Simulation summary

crystal, space group, functional, real relative permittivity (n² − k²) at 633 nm, imaginary permittivity ε″ at 633 nm
CrFe2Ru, P4/mmm, r²SCAN, 0.89, 40
NaCu3MnS4, #215, r²SCAN, 3.9, 2.4